- Cd$_{4}$S$_{2}$TeSe [Pm, monoclinic], superlattice, 2/2 stacking: PBEsol density ρ 5.371 g/cm3, mean nearest-neighbor separation 2.576 Å, length of lattice vector a 7.011 Å, b-axis lattice constant 4.287 Å, c lattice constant 14.82 Å, cell angle beta (conventional cell) 90.02 degrees
- carbon (C), ultrathin sheet, bilayer, parallel stacking, C above a hollow site: rev-vdW-DF2 length of lattice vector a 2.465 Å, mean nearest-neighbor separation 1.423 Å, thickness between the outermost atoms 3.358 Å, distance between the centres of the two layers 3.358 Å